Calculated properties

Formula  System  Theory  Remark  BE(Rh 3d5/2) relative to the Fermi edge with single-line experimental calibration [eV]  Rh 3d5/2 BE shift from the substrate signal [eV]  Initial-state part of BE(Rh 3d5/2) − BE(substrate Rh 3d5/2) [eV]  ΔBE_final(Rh 3d5/2) vs. substrate peak [eV]
clean (111) surface of rhodium  surface Rh atom (bonded to H and 9 Rh; level with the adsorbate-free surface's top heavy atom; one of 2 alike) beside reacted EtSH (split into C2H5S (on Rh) and H (on Rh)), adsorbed at a surface density of 1.01 × 10¹⁴ per cm²  r2SCAN ΔSCF on r2SCAN+rVV10 geometries  its lab check passed, but had no case like this; other products may be lower  306.81  -0.41  -0.47  0.06